Calculated properties

Within SevenNet-0+D3(BJ) (machine-learned potential), ThOHBr (R-3m, No. 166) is found to have a ΔEf of -2.37 eV per atom. Within HSE06 hybrid DFT, Pb5SnS4Se2 (P-3m1, No. 164) ((11-20)-plane biaxial strain: +2.4%, cell clamped out of plane) is found to have a calculated E_gap of 0.71 eV. Within DFT-LDA, GaGeO3 (P-31m) (-2.4% uniaxial strain along [11-20]) is found to have an average volume per atom of 12.0 Å³/atom. Rb2KI3 (P-3m1) was studied in r2SCAN+D3(BJ) (remark: doubtful: it includes the strain energy of another functional's geometry), where its ΔEf equals -1.92 eV per atom.